formula	symmetry	functional	result
La₂MgNi₂	P4/mbm	DFT (r2SCAN)	percent a-axis strain at 1% volumetric strain 0.36; percent change in lattice parameter c per 1% change in volume 0.27
Nb3Ga2	P4/mbm	DFT (r2SCAN)	percent a-axis strain at 1% volumetric strain 0.31; percent change in lattice parameter c per 1% change in volume 0.38
calcium tetraborate (CaB₄O₇)	Pmn2₁	DFT (r2SCAN)	percent a-axis strain at 1% volumetric strain 0.39; percent change in lattice parameter b per 1% change in volume 0.32; percent change in lattice parameter c per 1% change in volume 0.29
NiPTa	Pnma	DFT (r2SCAN)	percent a-axis strain at 1% volumetric strain 0.34; percent change in lattice parameter b per 1% change in volume 0.28; percent change in lattice parameter c per 1% change in volume 0.38